Computed values

We ran binary-encounter-Bethe (BEB) theory on G0W0 levels//ωB97X-D3(BJ) on gaseous AgCl(CNMe) (name: chloro(methyl isocyanide)silver) (remark: not checked against measurements) and found that its total ionization cross section at an incident electron energy of 10 eV is 0.313 Å², its total ionization cross section at an incident electron energy of 12 eV is 1.30 Å², its total ionization cross section at an incident electron energy of 15 eV is 3.30 Å², its total ionization cross section at an incident electron energy of 20 eV is 6.60 Å², its total ionization cross section at an incident electron energy of 30 eV is 11.4 Å² and its total ionization cross section at an incident electron energy of 50 eV is 15.3 Å².

We ran binary-encounter-Bethe (BEB) theory on G0W0 levels//ωB97X-D3(BJ) on gaseous BEtCl (name: chloro(ethyl)boron) (remark: not checked against measurements) and found that its total ionization cross section at an incident electron energy of 10 eV is 0.221 Å², its total ionization cross section at an incident electron energy of 12 eV is 0.447 Å², its total ionization cross section at an incident electron energy of 15 eV is 1.56 Å², its total ionization cross section at an incident electron energy of 20 eV is 4.24 Å², its total ionization cross section at an incident electron energy of 30 eV is 8.00 Å² and its total ionization cross section at an incident electron energy of 50 eV is 10.9 Å².

When gaseous WCl5(OH2) (name: aquapentachlorotungsten) is calculated with binary-encounter-Bethe (BEB) theory on G0W0 levels//ωB97X-D3(BJ) (remark: not checked against measurements), the total ionization cross section at an incident electron energy of 10 eV is 0.117 Å², the total ionization cross section at an incident electron energy of 12 eV is 0.742 Å², the total ionization cross section at an incident electron energy of 15 eV is 3.98 Å², the total ionization cross section at an incident electron energy of 20 eV is 10.1 Å², the total ionization cross section at an incident electron energy of 30 eV is 18.0 Å² and the total ionization cross section at an incident electron energy of 50 eV is 24.0 Å².

We ran binary-encounter-Bethe (BEB) theory on G0W0 levels//ωB97X-D3(BJ) on gaseous In(acac) (name: (acetylacetonato)indium) (remark: not checked against measurements) and found that its total ionization cross section at an incident electron energy of 10 eV is 0.516 Å², its total ionization cross section at an incident electron energy of 12 eV is 1.46 Å², its total ionization cross section at an incident electron energy of 15 eV is 3.34 Å², its total ionization cross section at an incident electron energy of 20 eV is 7.47 Å², its total ionization cross section at an incident electron energy of 30 eV is 13.6 Å² and its total ionization cross section at an incident electron energy of 50 eV is 19.0 Å².

When gaseous TePhCl (name: chloro(phenyl)tellurium) is calculated with binary-encounter-Bethe (BEB) theory on G0W0 levels//ωB97X-D3(BJ) (remark: not checked against measurements), the total ionization cross section at an incident electron energy of 10 eV is 0.701 Å², the total ionization cross section at an incident electron energy of 12 eV is 2.11 Å², the total ionization cross section at an incident electron energy of 15 eV is 5.21 Å², the total ionization cross section at an incident electron energy of 20 eV is 10.3 Å², the total ionization cross section at an incident electron energy of 30 eV is 17.2 Å² and the total ionization cross section at an incident electron energy of 50 eV is 22.2 Å².

We ran binary-encounter-Bethe (BEB) theory on G0W0 levels//ωB97X-D3(BJ) on gaseous GaCl2(NiPr2) (name: dichloro(diisopropylamido)gallium) (remark: not checked against measurements) and found that its total ionization cross section at an incident electron energy of 10 eV is 0.175 Å², its total ionization cross section at an incident electron energy of 12 eV is 0.623 Å², its total ionization cross section at an incident electron energy of 15 eV is 3.57 Å², its total ionization cross section at an incident electron energy of 20 eV is 10.3 Å², its total ionization cross section at an incident electron energy of 30 eV is 19.6 Å² and its total ionization cross section at an incident electron energy of 50 eV is 27.2 Å².

We ran binary-encounter-Bethe (BEB) theory on G0W0 levels//ωB97X-D3(BJ) on gaseous MnI2 (name: manganese diiodide) (remark: not checked against measurements) and found that its total ionization cross section at an incident electron energy of 10 eV is 0.0481 Å², its total ionization cross section at an incident electron energy of 12 eV is 1.74 Å², its total ionization cross section at an incident electron energy of 15 eV is 4.58 Å², its total ionization cross section at an incident electron energy of 20 eV is 8.14 Å², its total ionization cross section at an incident electron energy of 30 eV is 12.2 Å² and its total ionization cross section at an incident electron energy of 50 eV is 14.4 Å².

When gaseous C(OH) (name: hydroxocarbon) is calculated with binary-encounter-Bethe (BEB) theory on G0W0 levels//ωB97X-D3(BJ) (remark: not checked against measurements), the total ionization cross section at an incident electron energy of 10 eV is 0.111 Å², the total ionization cross section at an incident electron energy of 12 eV is 0.270 Å², the total ionization cross section at an incident electron energy of 15 eV is 0.595 Å², the total ionization cross section at an incident electron energy of 20 eV is 1.29 Å², the total ionization cross section at an incident electron energy of 30 eV is 2.44 Å² and the total ionization cross section at an incident electron energy of 50 eV is 3.51 Å².

When gaseous AsH(SiH3) (name: hydrido(silyl)arsenic) is calculated with binary-encounter-Bethe (BEB) theory on G0W0 levels//ωB97X-D3(BJ) (remark: not checked against measurements), the total ionization cross section at an incident electron energy of 10 eV is 0.118 Å², the total ionization cross section at an incident electron energy of 12 eV is 0.764 Å², the total ionization cross section at an incident electron energy of 15 eV is 2.41 Å², the total ionization cross section at an incident electron energy of 20 eV is 4.90 Å², the total ionization cross section at an incident electron energy of 30 eV is 7.97 Å² and the total ionization cross section at an incident electron energy of 50 eV is 9.56 Å².

When gaseous BMe2(NC4H8) (name: dimethyl(pyrrolidino)borane) is calculated with binary-encounter-Bethe (BEB) theory on Hartree-Fock orbitals with an ωB97M-V threshold (remark: not checked against measurements), the total ionization cross section at an incident electron energy of 10 eV is 0.221 Å², the total ionization cross section at an incident electron energy of 12 eV is 0.592 Å², the total ionization cross section at an incident electron energy of 15 eV is 2.03 Å², the total ionization cross section at an incident electron energy of 20 eV is 6.29 Å², the total ionization cross section at an incident electron energy of 30 eV is 12.7 Å² and the total ionization cross section at an incident electron energy of 50 eV is 18.3 Å².

When gaseous SnClI2 (name: chlorodiiodotin) is calculated with binary-encounter-Bethe (BEB) theory on G0W0 levels//ωB97X-D3(BJ) (remark: not checked against measurements), the total ionization cross section at an incident electron energy of 10 eV is 0.151 Å², the total ionization cross section at an incident electron energy of 12 eV is 1.78 Å², the total ionization cross section at an incident electron energy of 15 eV is 5.38 Å², the total ionization cross section at an incident electron energy of 20 eV is 10.2 Å², the total ionization cross section at an incident electron energy of 30 eV is 15.7 Å² and the total ionization cross section at an incident electron energy of 50 eV is 18.6 Å².

When gaseous MgCp(SMe) (name: (cyclopentadienyl)(methanethiolato)magnesium) is calculated with binary-encounter-Bethe (BEB) theory on G0W0 levels//ωB97X-D3(BJ) (remark: not checked against measurements), the total ionization cross section at an incident electron energy of 10 eV is 0.825 Å², the total ionization cross section at an incident electron energy of 12 eV is 2.45 Å², the total ionization cross section at an incident electron energy of 15 eV is 5.22 Å², the total ionization cross section at an incident electron energy of 20 eV is 10.2 Å², the total ionization cross section at an incident electron energy of 30 eV is 16.9 Å² and the total ionization cross section at an incident electron energy of 50 eV is 21.6 Å².

When gaseous Co(CF3)(CO)4 (name: tetracarbonyl(trifluoromethyl)cobalt) is calculated with binary-encounter-Bethe (BEB) theory on Hartree-Fock orbitals with an ωB97M-V threshold (remark: not checked against measurements; its ionization threshold is unsure), the total ionization cross section at an incident electron energy of 10 eV is 0.132 Å², the total ionization cross section at an incident electron energy of 12 eV is 0.374 Å², the total ionization cross section at an incident electron energy of 15 eV is 0.847 Å², the total ionization cross section at an incident electron energy of 20 eV is 2.29 Å², the total ionization cross section at an incident electron energy of 30 eV is 7.30 Å² and the total ionization cross section at an incident electron energy of 50 eV is 13.1 Å².

When gaseous MoCl5(OMe2) (name: pentachloro(dimethyl ether)molybdenum) is calculated with binary-encounter-Bethe (BEB) theory on G0W0 levels//ωB97X-D3(BJ) (remark: not checked against measurements), the total ionization cross section at an incident electron energy of 10 eV is 0.0527 Å², the total ionization cross section at an incident electron energy of 12 eV is 0.950 Å², the total ionization cross section at an incident electron energy of 15 eV is 4.70 Å², the total ionization cross section at an incident electron energy of 20 eV is 11.9 Å², the total ionization cross section at an incident electron energy of 30 eV is 21.7 Å² and the total ionization cross section at an incident electron energy of 50 eV is 29.2 Å².

We ran binary-encounter-Bethe (BEB) theory on G0W0 levels//ωB97X-D3(BJ) on gaseous PH(tBu) (name: (tert-butyl)hydridophosphorus) (remark: not checked against measurements) and found that its total ionization cross section at an incident electron energy of 10 eV is 0.184 Å², its total ionization cross section at an incident electron energy of 12 eV is 0.799 Å², its total ionization cross section at an incident electron energy of 15 eV is 2.56 Å², its total ionization cross section at an incident electron energy of 20 eV is 6.31 Å², its total ionization cross section at an incident electron energy of 30 eV is 11.6 Å² and its total ionization cross section at an incident electron energy of 50 eV is 15.5 Å².

When gaseous YH(vinyl)2 (name: hydridodivinylyttrium) is calculated with binary-encounter-Bethe (BEB) theory on G0W0 levels//ωB97X-D3(BJ) (remark: not checked against measurements), the total ionization cross section at an incident electron energy of 10 eV is 0.398 Å², the total ionization cross section at an incident electron energy of 12 eV is 1.88 Å², the total ionization cross section at an incident electron energy of 15 eV is 4.19 Å², the total ionization cross section at an incident electron energy of 20 eV is 7.80 Å², the total ionization cross section at an incident electron energy of 30 eV is 12.4 Å² and the total ionization cross section at an incident electron energy of 50 eV is 15.9 Å².

When gaseous Pd(acac) (name: (acetylacetonato)palladium) is calculated with binary-encounter-Bethe (BEB) theory on G0W0 levels//ωB97X-D3(BJ) (remark: not checked against measurements), the total ionization cross section at an incident electron energy of 10 eV is 0.591 Å², the total ionization cross section at an incident electron energy of 12 eV is 1.86 Å², the total ionization cross section at an incident electron energy of 15 eV is 4.29 Å², the total ionization cross section at an incident electron energy of 20 eV is 9.18 Å², the total ionization cross section at an incident electron energy of 30 eV is 16.1 Å² and the total ionization cross section at an incident electron energy of 50 eV is 21.9 Å².

When gaseous RuF(CO)3 (name: tricarbonylfluororuthenium) is calculated with binary-encounter-Bethe (BEB) theory on G0W0 levels//ωB97X-D3(BJ) (remark: not checked against measurements), the total ionization cross section at an incident electron energy of 10 eV is 0.0766 Å², the total ionization cross section at an incident electron energy of 12 eV is 0.658 Å², the total ionization cross section at an incident electron energy of 15 eV is 1.85 Å², the total ionization cross section at an incident electron energy of 20 eV is 4.51 Å², the total ionization cross section at an incident electron energy of 30 eV is 9.31 Å² and the total ionization cross section at an incident electron energy of 50 eV is 13.8 Å².

We ran binary-encounter-Bethe (BEB) theory on Hartree-Fock orbitals with an ωB97M-V threshold on gaseous V(SH)3 (name: tris(sulfanyl)vanadium) (remark: not checked against measurements; its ionization threshold is unsure) and found that its total ionization cross section at an incident electron energy of 10 eV is 0.0417 Å².

We ran binary-encounter-Bethe (BEB) theory on G0W0 levels//ωB97X-D3(BJ) on gaseous TaMe5 (name: pentamethyltantalum) (remark: not checked against measurements) and found that its total ionization cross section at an incident electron energy of 10 eV is 0.250 Å², its total ionization cross section at an incident electron energy of 12 eV is 1.34 Å², its total ionization cross section at an incident electron energy of 15 eV is 4.12 Å², its total ionization cross section at an incident electron energy of 20 eV is 9.70 Å², its total ionization cross section at an incident electron energy of 30 eV is 17.0 Å² and its total ionization cross section at an incident electron energy of 50 eV is 22.2 Å².

When gaseous NiH2 (name: nickel dihydride) is calculated with binary-encounter-Bethe (BEB) theory on G0W0 levels//ωB97X-D3(BJ) (remark: not checked against measurements; a ground state's spin is unsure), the total ionization cross section at an incident electron energy of 10 eV is 0.0108 Å², the total ionization cross section at an incident electron energy of 12 eV is 0.221 Å², the total ionization cross section at an incident electron energy of 15 eV is 0.794 Å², the total ionization cross section at an incident electron energy of 20 eV is 1.72 Å², the total ionization cross section at an incident electron energy of 30 eV is 2.91 Å² and the total ionization cross section at an incident electron energy of 50 eV is 3.96 Å².

We ran binary-encounter-Bethe (BEB) theory on G0W0 levels//ωB97X-D3(BJ) on gaseous Zn(iPr)2 (name: diisopropylzinc) (remark: not checked against measurements) and found that its total ionization cross section at an incident electron energy of 10 eV is 0.323 Å², its total ionization cross section at an incident electron energy of 12 eV is 0.975 Å², its total ionization cross section at an incident electron energy of 15 eV is 3.19 Å², its total ionization cross section at an incident electron energy of 20 eV is 7.90 Å², its total ionization cross section at an incident electron energy of 30 eV is 14.6 Å² and its total ionization cross section at an incident electron energy of 50 eV is 20.1 Å².

When gaseous InMe2Et (name: ethyldimethylindium) is calculated with binary-encounter-Bethe (BEB) theory on G0W0 levels//ωB97X-D3(BJ) (remark: not checked against measurements), the total ionization cross section at an incident electron energy of 10 eV is 0.327 Å², the total ionization cross section at an incident electron energy of 12 eV is 1.00 Å², the total ionization cross section at an incident electron energy of 15 eV is 2.91 Å², the total ionization cross section at an incident electron energy of 20 eV is 6.93 Å², the total ionization cross section at an incident electron energy of 30 eV is 12.5 Å² and the total ionization cross section at an incident electron energy of 50 eV is 16.9 Å².

We ran binary-encounter-Bethe (BEB) theory on Hartree-Fock orbitals with an ωB97M-V threshold on gaseous BMe3(thf) (name: trimethyl(tetrahydrofuran)boron) (remark: not checked against measurements) and found that its total ionization cross section at an incident electron energy of 10 eV is 0.0839 Å², its total ionization cross section at an incident electron energy of 12 eV is 0.513 Å², its total ionization cross section at an incident electron energy of 15 eV is 2.17 Å², its total ionization cross section at an incident electron energy of 20 eV is 6.92 Å², its total ionization cross section at an incident electron energy of 30 eV is 14.3 Å² and its total ionization cross section at an incident electron energy of 50 eV is 20.6 Å².